Relaxed structures from a DFT study of As substituting for Si at the coincidence interface of C54 TiSi2(001) with N-terminated TiN(111)

They can include metastable forms and reference structures, such as a clean host or a free molecule. Learned potentials proposed many of the starting structures, and made any amorphous part.

A periodic cell (AsN76Si79Ti97), relaxed in r2SCAN with the first 59 atoms held:
253
Lattice="11.873 4.1324 0 2.3153 12.3972 0 0.3063 0.0938 21.0042" pbc="T T T"
Ti 1.578 0.713 17.341
Ti 7.681 5.336 17.333
Ti 9.275 7.725 17.336
Ti 6.421 7.929 17.324
Ti 3.5 8.15 17.324
Ti 5.175 10.5 17.3
Ti 6.746 12.921 17.267
Ti 6.043 2.951 17.36
Ti 3.167 3.127 17.389
Ti 10.599 5.1 17.385
Ti 4.798 5.538 17.368
Ti 1.856 5.755 17.435
Ti 12.162 7.48 17.368
Ti 10.864 10.109 17.398
Ti 7.993 10.312 17.367
Ti 2.295 10.737 17.427
Ti 12.488 12.507 17.434
Ti 9.603 12.75 17.401
Ti 11.27 15.127 17.386
N 4.554 2.164 18.408
N 10.671 6.753 18.432
N 7.794 7.007 18.414
N 2.052 7.411 18.446
N 1.678 2.338 18.463
N 6.182 4.607 18.523
N 6.521 9.55 18.486
N 5.36 12.186 18.52
N 9.073 4.479 18.644
N 9.327 9.389 18.632
N 3.772 9.729 18.599
N 10.901 11.841 18.568
N 8.017 12.063 18.587
N 9.78 14.42 18.577
N 14.333 16.489 18.624
N 12.162 9.112 18.674
N 12.675 14.261 18.685
N 3.288 4.793 19.037
N 4.884 7.175 19.005
Ti 4.228 11.303 19.947
Si 6.691 12.444 19.869
Si 4.202 8.616 19.964
Ti 9.151 11.1 19.983
Si 9.044 5.598 20.117
Ti 6.818 7.095 20.14
Ti 11.35 15.359 20.13
Si 1.913 1.937 20.195
Ti 4.386 2.995 20.168
Si 6.701 4.378 20.225
Si 4.327 5.831 20.167
Ti 11.506 7.205 20.189
Si 9.211 8.439 20.199
Si 6.61 9.917 20.213
Si 9.079 14.273 20.209
Si 11.72 4.642 20.271
Ti 1.909 7.104 20.342
Si 11.635 9.757 20.302
Si 11.436 12.152 20.262
Si 13.279 13.705 20.264
Si 2.072 4.324 20.4
Ti 2.791 9.053 1.199
Si 7.555 11.812 1.226
Ti 5.239 13.242 1.17
Ti 9.975 4.937 1.285
Ti 5.227 4.981 1.305
Si 5.193 7.7 1.303
Ti 7.587 9.056 1.251
Si 9.974 10.428 1.341
Si 5.209 10.566 1.267
Si 2.757 11.767 1.273
Ti 9.938 13.19 1.272
Si 12.343 14.669 1.333
Si 5.274 2.233 1.403
Si 0.554 2.258 1.41
Si 7.547 3.536 1.368
Si 2.886 3.582 1.399
Si 2.926 6.318 1.361
Si 7.68 6.345 1.363
Si 9.94 7.639 1.383
Ti 12.394 9.08 1.457
Si 12.28 11.754 1.501
Ti 0.5 0.793 3.445
Si 2.898 2.193 3.442
Si 2.816 7.687 3.445
Ti 5.227 9.106 3.392
Si 2.889 10.467 3.414
Si 7.646 10.476 3.366
Si 5.155 11.852 3.36
Si 5.177 3.55 3.497
Si 9.918 3.553 3.482
Ti 7.593 4.94 3.51
Ti 2.845 4.964 3.513
Si 10.014 6.332 3.482
Si 5.264 6.381 3.476
Si 7.599 7.658 3.45
Si 12.301 7.665 3.536
Ti 9.992 9.057 3.486
Si 9.962 11.784 3.488
Ti 7.559 13.195 3.483
Ti 12.319 13.243 3.48
Si 9.958 14.607 3.489
Si 12.396 10.496 3.571
Si 6.463 8.402 5.504
Si 1.818 8.594 5.516
Si 4.04 9.792 5.541
Ti 6.43 11.2 5.472
Si 4.079 12.535 5.527
Si 3.943 1.525 5.623
Ti 1.632 2.842 5.614
Si 8.82 4.243 5.632
Si 1.565 5.484 5.641
Si 11.129 5.471 5.556
Si 6.325 5.573 5.634
Si 11.197 8.494 5.646
Si 8.782 9.792 5.563
Si 8.836 12.532 5.62
Si 11.117 13.873 5.644
Ti 13.527 15.268 5.606
Ti 6.378 2.872 5.701
Si 4.031 4.265 5.658
Ti 8.821 6.985 5.671
Ti 4.022 7.054 5.676
Ti 11.191 11.107 5.732
Si 1.812 7.232 7.448
Si 11.105 6.863 7.494
Si 6.36 9.733 7.525
Si 8.435 8.522 7.642
Si 11.262 4.163 7.738
Ti 6.355 7.034 7.715
Ti 4.031 11.224 7.67
Si 2.332 1.636 7.842
Si 4.656 2.958 7.783
Si 8.772 5.512 7.827
Si 3.764 5.651 7.79
Ti 8.775 11.046 7.759
Si 11.059 12.636 7.769
Si 8.867 13.799 7.828
Ti 11.14 15.262 7.826
Si 1.666 4.034 7.864
Si 6.632 4.418 7.894
Si 4.29 8.581 7.867
As 6.436 12.117 7.939
Si 13.466 14.013 7.861
Si 11.504 10.346 8.311
Si 9.891 8.974 9.439
Si 8.073 6.943 9.554
Si 3.263 9.759 9.579
Ti 1.882 5.8 9.826
Ti 3.173 3.085 9.948
Ti 12.098 7.579 9.947
Si 5.762 8.202 9.866
Si 3.894 12.295 9.942
Ti 12.575 12.545 9.904
Ti 6.1 2.91 10.017
Ti 10.48 5.1 9.955
Ti 4.982 5.543 9.995
Ti 9.7 12.674 9.998
Si 7.951 10.467 10.144
Si 11.338 15.137 10.281
N 6.562 9.514 10.839
N 12.018 4.197 11.031
N 3.342 4.839 11.019
N 4.574 2.217 11.114
N 1.675 2.473 11.136
N 10.694 6.726 11.126
N 4.997 7.233 11.13
N 2.009 7.423 11.094
N 12.32 9.155 11.129
N 9.272 9.45 11.052
N 8.14 11.914 11.149
N 9.118 4.281 11.209
N 6.223 4.568 11.169
N 11.034 11.83 11.181
N 5.137 12.214 11.179
N 12.553 14.196 11.212
N 9.842 14.394 11.162
N 7.848 6.962 11.252
N 3.611 9.795 11.277
Ti 3.075 1.508 12.299
Ti 1.866 4.138 12.35
Ti 12.135 5.866 12.345
Ti 9.256 6.023 12.345
Ti 3.358 6.51 12.265
Ti 10.814 8.415 12.324
Ti 12.343 10.807 12.302
Ti 6.552 11.334 12.303
Ti 8.204 13.641 12.32
Ti 7.532 3.679 12.415
Ti 4.665 3.914 12.398
Ti 6.337 6.206 12.399
Ti 7.904 8.619 12.394
Ti 4.993 8.868 12.403
Ti 2.101 9.041 12.35
Ti 9.576 11.047 12.397
Ti 3.714 11.474 12.436
Ti 11.105 13.424 12.488
Ti 12.834 15.803 12.464
N 1.567 0.768 13.632
N 6.054 2.923 13.618
N 3.17 3.155 13.623
N 10.603 5.103 13.619
N 7.711 5.308 13.642
N 4.783 5.55 13.616
N 1.911 5.777 13.615
N 12.186 7.526 13.594
N 9.303 7.708 13.602
N 6.406 7.918 13.606
N 3.513 8.131 13.604
N 10.904 10.088 13.637
N 8.005 10.314 13.571
N 5.139 10.532 13.599
N 12.507 12.477 13.649
N 9.612 12.709 13.643
N 6.733 12.934 13.59
N 2.261 10.714 13.668
N 11.278 15.109 13.678
Ti 4.556 2.22 14.838
Ti 7.779 6.978 14.841
Ti 4.92 7.187 14.842
Ti 8.14 11.955 14.826
Ti 5.241 12.188 14.83
Ti 1.67 2.439 14.875
Ti 11.929 4.156 14.919
Ti 9.078 4.371 14.887
Ti 6.177 4.586 14.923
Ti 3.305 4.824 14.894
Ti 10.666 6.762 14.864
Ti 2.032 7.4 14.916
Ti 12.28 9.169 14.872
Ti 9.4 9.386 14.862
Ti 6.52 9.589 14.85
Ti 3.636 9.821 14.866
Ti 11.02 11.765 14.932
Ti 12.659 14.158 14.919
Ti 9.767 14.383 14.893
N 3.055 1.491 16.074
N 7.574 3.645 16.126
N 4.664 3.876 16.126
N 1.794 4.102 16.131
N 12.066 5.823 16.114
N 9.186 6.044 16.122
N 6.275 6.25 16.114
N 3.404 6.467 16.146
N 10.788 8.455 16.11
N 7.892 8.651 16.079
N 5.023 8.844 16.074
N 9.498 11.055 16.145
N 6.641 11.251 16.051
N 3.77 11.461 16.127
N 8.256 13.667 16.079
N 2.136 9.073 16.154
N 12.397 10.826 16.168
N 11.131 13.446 16.157
N 12.772 15.819 16.158

A periodic cell (N76Si80Ti97), relaxed in r2SCAN with the first 59 atoms held:
253
Lattice="11.873 4.1324 0 2.3153 12.3972 0 0.3063 0.0938 21.0042" pbc="T T T"
Ti 1.578 0.713 17.341
Ti 7.681 5.336 17.333
Ti 9.275 7.725 17.336
Ti 6.421 7.929 17.324
Ti 3.5 8.15 17.324
Ti 5.175 10.5 17.3
Ti 6.746 12.921 17.267
Ti 6.043 2.951 17.36
Ti 3.167 3.127 17.389
Ti 10.599 5.1 17.385
Ti 4.798 5.538 17.368
Ti 1.856 5.755 17.435
Ti 12.162 7.48 17.368
Ti 10.864 10.109 17.398
Ti 7.993 10.312 17.367
Ti 2.295 10.737 17.427
Ti 12.488 12.507 17.434
Ti 9.603 12.75 17.401
Ti 11.27 15.127 17.386
N 4.554 2.164 18.408
N 10.671 6.753 18.432
N 7.794 7.007 18.414
N 2.052 7.411 18.446
N 1.678 2.338 18.463
N 6.182 4.607 18.523
N 6.521 9.55 18.486
N 5.36 12.186 18.52
N 9.073 4.479 18.644
N 9.327 9.389 18.632
N 3.772 9.729 18.599
N 10.901 11.841 18.568
N 8.017 12.063 18.587
N 9.78 14.42 18.577
N 14.333 16.489 18.624
N 12.162 9.112 18.674
N 12.675 14.261 18.685
N 3.288 4.793 19.037
N 4.884 7.175 19.005
Ti 4.228 11.303 19.947
Si 6.691 12.444 19.869
Si 4.202 8.616 19.964
Ti 9.151 11.1 19.983
Si 9.044 5.598 20.117
Ti 6.818 7.095 20.14
Ti 11.35 15.359 20.13
Si 1.913 1.937 20.195
Ti 4.386 2.995 20.168
Si 6.701 4.378 20.225
Si 4.327 5.831 20.167
Ti 11.506 7.205 20.189
Si 9.211 8.439 20.199
Si 6.61 9.917 20.213
Si 9.079 14.273 20.209
Si 11.72 4.642 20.271
Ti 1.909 7.104 20.342
Si 11.635 9.757 20.302
Si 11.436 12.152 20.262
Si 13.279 13.705 20.264
Si 2.072 4.324 20.4
Ti 2.79 9.049 1.2
Ti 7.585 9.047 1.244
Si 7.556 11.808 1.207
Ti 5.239 13.244 1.165
Ti 9.976 4.935 1.285
Ti 5.227 4.979 1.308
Si 5.19 7.696 1.305
Si 9.972 10.424 1.34
Si 5.203 10.559 1.262
Si 2.756 11.765 1.27
Ti 9.937 13.189 1.272
Si 12.342 14.666 1.335
Si 5.273 2.242 1.399
Si 0.556 2.258 1.412
Si 7.548 3.537 1.37
Si 2.883 3.579 1.403
Si 2.925 6.313 1.367
Si 7.682 6.347 1.371
Si 9.939 7.636 1.384
Ti 12.393 9.076 1.462
Si 12.28 11.75 1.503
Si 7.663 10.473 3.334
Si 5.15 11.86 3.341
Ti 0.496 0.791 3.439
Si 2.904 2.188 3.444
Si 2.815 7.685 3.447
Ti 5.231 9.106 3.394
Si 2.883 10.469 3.411
Si 5.18 3.546 3.507
Si 9.915 3.551 3.484
Ti 7.596 4.94 3.514
Ti 2.851 4.955 3.528
Si 10.012 6.331 3.482
Si 5.268 6.381 3.481
Si 7.59 7.664 3.466
Ti 10.007 9.052 3.486
Si 9.968 11.786 3.486
Ti 7.566 13.19 3.452
Ti 12.318 13.241 3.484
Si 9.956 14.608 3.493
Si 12.312 7.655 3.551
Si 12.404 10.491 3.577
Ti 6.432 11.174 5.41
Si 6.467 8.449 5.542
Si 1.821 8.595 5.523
Si 4.03 9.797 5.531
Si 8.784 9.803 5.544
Si 4.085 12.532 5.515
Si 3.973 1.459 5.614
Ti 1.645 2.816 5.644
Si 8.82 4.246 5.638
Si 11.131 5.468 5.555
Si 6.334 5.585 5.637
Si 8.809 12.531 5.604
Si 11.107 13.876 5.649
Ti 13.522 15.268 5.609
Ti 6.377 2.876 5.714
Si 4.04 4.28 5.687
Si 1.563 5.464 5.654
Ti 8.824 6.992 5.675
Ti 4.036 7.076 5.671
Si 11.2 8.49 5.659
Ti 11.19 11.106 5.731
Si 1.777 7.224 7.441
Si 11.117 6.857 7.495
Si 8.386 8.565 7.617
Si 6.375 9.916 7.592
Si 11.264 4.169 7.734
Ti 6.364 7.045 7.717
Ti 4.045 11.233 7.651
Si 6.487 12.331 7.663
Si 4.62 3.031 7.805
Si 8.772 5.526 7.834
Si 3.79 5.764 7.797
Ti 8.755 11.065 7.753
Si 11.006 12.638 7.766
Si 8.747 13.749 7.842
Ti 11.12 15.263 7.828
Si 2.325 1.492 7.941
Si 1.753 3.994 7.878
Si 6.63 4.438 7.901
Si 4.37 8.638 7.865
Si 13.454 14.027 7.87
Si 11.483 10.341 8.308
Si 9.864 8.966 9.434
Si 8.091 6.977 9.551
Si 3.283 9.784 9.567
Ti 1.884 5.799 9.824
Ti 12.099 7.58 9.945
Si 5.767 8.197 9.871
Si 3.915 12.317 9.931
Ti 12.562 12.544 9.896
Ti 6.099 2.914 10.019
Ti 3.169 3.063 9.972
Ti 10.486 5.1 9.955
Ti 4.977 5.535 9.994
Ti 9.683 12.675 10.002
Si 7.924 10.482 10.132
Si 11.333 15.14 10.279
N 6.558 9.512 10.852
N 12.027 4.206 11.018
N 3.339 4.836 11.018
N 9.264 9.458 11.049
N 4.578 2.216 11.124
N 10.694 6.728 11.125
N 4.994 7.23 11.128
N 2.006 7.425 11.086
N 12.319 9.155 11.126
N 1.668 2.477 11.152
N 9.12 4.284 11.207
N 6.222 4.569 11.172
N 7.847 6.965 11.25
N 11.029 11.832 11.177
N 8.132 11.916 11.154
N 5.145 12.213 11.177
N 12.549 14.196 11.206
N 9.838 14.396 11.164
N 3.607 9.797 11.268
Ti 3.074 1.508 12.311
Ti 12.133 5.868 12.347
Ti 9.256 6.026 12.341
Ti 3.357 6.512 12.264
Ti 10.812 8.419 12.322
Ti 2.099 9.041 12.341
Ti 12.34 10.809 12.298
Ti 6.55 11.336 12.309
Ti 8.203 13.643 12.325
Ti 7.533 3.68 12.416
Ti 4.663 3.916 12.402
Ti 1.864 4.141 12.356
Ti 6.337 6.208 12.397
Ti 7.903 8.622 12.393
Ti 4.99 8.868 12.4
Ti 9.571 11.044 12.394
Ti 3.713 11.476 12.429
Ti 11.102 13.424 12.485
Ti 12.834 15.803 12.461
N 1.565 0.768 13.633
N 6.055 2.924 13.621
N 3.169 3.157 13.627
N 10.601 5.102 13.618
N 7.711 5.31 13.641
N 4.782 5.553 13.616
N 1.909 5.781 13.615
N 12.184 7.528 13.595
N 9.303 7.709 13.601
N 6.405 7.92 13.604
N 3.51 8.133 13.601
N 10.902 10.09 13.635
N 8.004 10.315 13.572
N 5.136 10.532 13.598
N 12.506 12.479 13.646
N 9.612 12.709 13.644
N 6.733 12.935 13.595
N 2.261 10.715 13.663
N 11.279 15.11 13.676
Ti 4.556 2.221 14.841
Ti 7.778 6.979 14.841
Ti 4.918 7.188 14.84
Ti 6.519 9.589 14.85
Ti 8.14 11.956 14.827
Ti 5.239 12.188 14.832
Ti 1.669 2.44 14.877
Ti 11.929 4.156 14.918
Ti 9.077 4.372 14.886
Ti 6.176 4.587 14.923
Ti 3.304 4.825 14.895
Ti 10.665 6.763 14.864
Ti 2.032 7.401 14.914
Ti 12.278 9.171 14.871
Ti 9.4 9.387 14.863
Ti 3.634 9.822 14.864
Ti 11.02 11.765 14.931
Ti 12.659 14.159 14.916
Ti 9.768 14.384 14.893
N 3.054 1.491 16.074
N 7.573 3.646 16.126
N 4.663 3.877 16.127
N 1.794 4.103 16.132
N 12.065 5.823 16.114
N 9.185 6.045 16.122
N 6.274 6.252 16.113
N 3.403 6.468 16.146
N 10.788 8.455 16.109
N 7.892 8.652 16.079
N 5.022 8.844 16.073
N 9.498 11.056 16.145
N 6.641 11.251 16.051
N 3.769 11.461 16.127
N 8.256 13.668 16.08
N 2.135 9.073 16.153
N 12.397 10.826 16.168
N 11.131 13.447 16.157
N 12.772 15.819 16.157

A periodic cell (AsN76Si79Ti97), relaxed in r2SCAN with the first 59 atoms held:
253
Lattice="11.873 4.1324 0 2.3153 12.3972 0 0.3063 0.0938 21.0042" pbc="T T T"
Ti 1.578 0.713 17.341
Ti 7.681 5.336 17.333
Ti 9.275 7.725 17.336
Ti 6.421 7.929 17.324
Ti 3.5 8.15 17.324
Ti 5.175 10.5 17.3
Ti 6.746 12.921 17.267
Ti 6.043 2.951 17.36
Ti 3.167 3.127 17.389
Ti 10.599 5.1 17.385
Ti 4.798 5.538 17.368
Ti 1.856 5.755 17.435
Ti 12.162 7.48 17.368
Ti 10.864 10.109 17.398
Ti 7.993 10.312 17.367
Ti 2.295 10.737 17.427
Ti 12.488 12.507 17.434
Ti 9.603 12.75 17.401
Ti 11.27 15.127 17.386
N 4.554 2.164 18.408
N 10.671 6.753 18.432
N 7.794 7.007 18.414
N 2.052 7.411 18.446
N 1.678 2.338 18.463
N 6.182 4.607 18.523
N 6.521 9.55 18.486
N 5.36 12.186 18.52
N 9.073 4.479 18.644
N 9.327 9.389 18.632
N 3.772 9.729 18.599
N 10.901 11.841 18.568
N 8.017 12.063 18.587
N 9.78 14.42 18.577
N 14.333 16.489 18.624
N 12.162 9.112 18.674
N 12.675 14.261 18.685
N 3.288 4.793 19.037
N 4.884 7.175 19.005
Ti 4.228 11.303 19.947
Si 6.691 12.444 19.869
Si 4.202 8.616 19.964
Ti 9.151 11.1 19.983
Si 9.044 5.598 20.117
Ti 6.818 7.095 20.14
Ti 11.35 15.359 20.13
Si 1.913 1.937 20.195
Ti 4.386 2.995 20.168
Si 6.701 4.378 20.225
Si 4.327 5.831 20.167
Ti 11.506 7.205 20.189
Si 9.211 8.439 20.199
Si 6.61 9.917 20.213
Si 9.079 14.273 20.209
Si 11.72 4.642 20.271
Ti 1.909 7.104 20.342
Si 11.635 9.757 20.302
Si 11.436 12.152 20.262
Si 13.279 13.705 20.264
Si 2.072 4.324 20.4
Ti 2.792 9.056 1.2
Si 7.555 11.814 1.23
Ti 5.24 13.242 1.177
Ti 9.976 4.937 1.285
Ti 5.228 4.983 1.304
Si 5.195 7.702 1.304
Ti 7.588 9.059 1.254
Si 9.975 10.43 1.341
Si 5.213 10.57 1.272
Si 2.758 11.77 1.276
Ti 9.938 13.192 1.272
Si 12.345 14.67 1.333
Si 5.274 2.235 1.402
Si 0.554 2.254 1.411
Si 7.548 3.537 1.368
Si 2.889 3.586 1.397
Si 2.927 6.322 1.361
Si 7.68 6.344 1.361
Si 9.94 7.64 1.383
Ti 12.395 9.082 1.455
Si 12.28 11.756 1.501
Si 2.895 2.199 3.438
Si 2.814 7.69 3.445
Si 7.605 7.658 3.445
Ti 5.226 9.107 3.396
Si 2.893 10.471 3.417
Si 7.636 10.482 3.377
Si 5.161 11.85 3.377
Ti 0.507 0.793 3.455
Si 5.178 3.553 3.495
Si 9.919 3.554 3.484
Ti 7.595 4.941 3.509
Ti 2.844 4.968 3.511
Si 10.019 6.331 3.481
Si 5.263 6.382 3.475
Si 12.301 7.667 3.53
Ti 9.991 9.059 3.483
Si 9.963 11.784 3.485
Ti 7.56 13.2 3.482
Ti 12.32 13.245 3.482
Si 9.963 14.609 3.489
Si 12.396 10.498 3.572
Si 6.461 8.38 5.494
Si 1.822 8.597 5.518
Si 4.041 9.793 5.545
Si 8.778 9.782 5.547
Ti 6.437 11.215 5.512
Si 3.941 1.562 5.606
Ti 1.629 2.857 5.608
Si 8.821 4.247 5.635
Si 1.567 5.49 5.641
Si 11.128 5.475 5.561
Si 6.323 5.569 5.631
Si 11.203 8.489 5.638
Si 4.086 12.548 5.552
Si 8.845 12.546 5.607
Ti 13.529 15.272 5.609
Ti 6.381 2.873 5.699
Si 4.028 4.264 5.658
Ti 8.822 6.982 5.668
Ti 4.018 7.053 5.674
Ti 11.188 11.099 5.737
Si 11.123 13.871 5.652
Si 11.086 6.871 7.497
Si 1.79 7.23 7.453
Si 6.352 9.697 7.502
Si 8.457 8.516 7.63
Si 11.258 4.168 7.742
Ti 6.359 7.032 7.708
Ti 8.806 11.04 7.716
Ti 4.015 11.216 7.679
Si 2.322 1.654 7.828
Si 4.66 2.929 7.778
Si 8.757 5.519 7.838
Si 3.757 5.639 7.789
Si 11.085 12.614 7.777
Si 8.886 13.789 7.82
Ti 11.141 15.265 7.825
Si 1.649 4.036 7.865
Si 6.624 4.417 7.893
Si 4.27 8.563 7.864
Si 13.463 14.018 7.862
As 6.412 12.099 8.034
Si 11.492 10.274 8.326
Si 9.715 9.212 9.506
Si 8.093 6.983 9.556
Si 3.25 9.745 9.582
Ti 1.882 5.8 9.828
Ti 3.171 3.095 9.941
Si 5.761 8.199 9.85
Si 7.564 10.747 9.891
Si 3.875 12.281 9.948
Ti 12.581 12.54 9.902
Ti 6.1 2.905 10.01
Ti 10.476 5.111 9.954
Ti 4.982 5.545 9.996
Ti 12.087 7.598 9.954
Ti 9.697 12.644 9.989
Si 11.337 15.135 10.279
N 6.557 9.543 10.777
N 12.01 4.195 11.038
N 3.344 4.841 11.019
N 4.569 2.216 11.105
N 1.668 2.479 11.122
N 10.697 6.735 11.124
N 5.002 7.239 11.126
N 2.01 7.42 11.1
N 12.329 9.153 11.142
N 8.113 11.906 11.105
N 9.118 4.281 11.206
N 6.224 4.568 11.163
N 7.848 6.97 11.249
N 9.395 9.379 11.213
N 11.032 11.821 11.181
N 5.13 12.212 11.181
N 12.549 14.193 11.212
N 9.841 14.385 11.15
N 3.609 9.794 11.278
Ti 3.072 1.504 12.288
Ti 12.138 5.861 12.349
Ti 9.257 6.024 12.346
Ti 3.362 6.508 12.266
Ti 10.826 8.408 12.336
Ti 12.343 10.808 12.307
Ti 6.559 11.323 12.328
Ti 8.2 13.649 12.318
Ti 7.532 3.678 12.409
Ti 4.668 3.911 12.394
Ti 1.873 4.137 12.354
Ti 6.34 6.213 12.396
Ti 7.93 8.642 12.366
Ti 4.984 8.862 12.406
Ti 2.097 9.041 12.352
Ti 9.553 11.027 12.377
Ti 3.715 11.471 12.439
Ti 11.097 13.421 12.482
Ti 12.832 15.803 12.462
N 1.569 0.765 13.633
N 6.054 2.923 13.615
N 3.174 3.152 13.622
N 10.603 5.102 13.619
N 7.711 5.309 13.637
N 4.785 5.551 13.612
N 1.913 5.777 13.616
N 12.199 7.516 13.609
N 9.301 7.707 13.606
N 6.41 7.924 13.597
N 3.512 8.132 13.605
N 10.904 10.091 13.639
N 8.003 10.316 13.574
N 5.136 10.529 13.604
N 12.503 12.477 13.648
N 9.606 12.707 13.634
N 6.733 12.935 13.589
N 2.258 10.714 13.668
N 11.275 15.108 13.674
Ti 4.556 2.219 14.836
Ti 7.771 6.977 14.843
Ti 4.919 7.187 14.843
Ti 8.141 11.959 14.827
Ti 5.241 12.19 14.83
Ti 1.673 2.437 14.876
Ti 11.927 4.154 14.918
Ti 9.077 4.372 14.884
Ti 6.177 4.586 14.918
Ti 3.307 4.825 14.893
Ti 10.67 6.758 14.87
Ti 2.031 7.399 14.915
Ti 12.286 9.163 14.881
Ti 9.399 9.387 14.859
Ti 6.518 9.585 14.851
Ti 3.635 9.822 14.867
Ti 11.018 11.769 14.934
Ti 12.655 14.156 14.918
Ti 9.765 14.383 14.889
N 6.641 11.25 16.05
N 3.058 1.489 16.076
N 7.574 3.646 16.125
N 4.665 3.876 16.125
N 1.798 4.101 16.134
N 12.068 5.822 16.115
N 9.185 6.045 16.12
N 6.273 6.249 16.113
N 3.402 6.466 16.147
N 10.787 8.455 16.109
N 7.892 8.651 16.08
N 5.022 8.843 16.075
N 9.498 11.055 16.145
N 3.77 11.461 16.127
N 8.256 13.668 16.079
N 2.136 9.073 16.154
N 12.396 10.826 16.166
N 11.129 13.448 16.158
N 12.771 15.819 16.157
